| compound | symmetry | method | remark | formation energy [eV per atom] |
|---|---|---|---|---|
| Hf7Pb2O16 | R-3 | SOGGA | doubtful: it includes the strain energy of another functional's geometry | -3.20 |
| NbLaCa2O6 | C2/m | WC | doubtful: it includes the strain energy of another functional's geometry | -3.08 |
| C38H52N2S2 | P-1 | vdW-DF-cx | doubtful: it includes the strain energy of another functional's geometry | -0.04 |
| Mg3Y3RhAgAu | P-6 | DFT (r2SCAN) | - | -0.59 |